Computed values

formula  symmetry  theory  remark  LiCl–NaCl mixing energy (P63/mmc endmembers as reference) [meV per atom]
NaLiCl2  Amm2  r2SCAN meta-GGA  doubtful: the cell and its end members may not have kept one structure  42.05